orthorhombic Mo2 Re1 S8 W1 in Pmm2, -0.75% uniaxial strain along [001]
functional: PBE+D3(BJ)
remark: doubtful: the average over energy may be far from the value at the Fermi level itself, and can even change the other way
density of states within about 0.4 eV of the Fermi level: 0.239 states/eV per atom

TiMoSe2Te2 in Pm, at 0.5 GPa
functional: PBE+D3(BJ)
density of states within about 0.4 eV of the Fermi level: 0.636 states/eV per atom

Y2CoAl8 in P4/mmm, at 10 GPa
functional: WC
density of states within about 0.4 eV of the Fermi level: 0.298 states/eV per atom

β-Ag2Te in P21/c, +3% shear strain between [010] and [100]
functional: r²SCAN+D3(BJ)
remark: doubtful
density of states within about 0.4 eV of the Fermi level: 0.040 states/eV per atom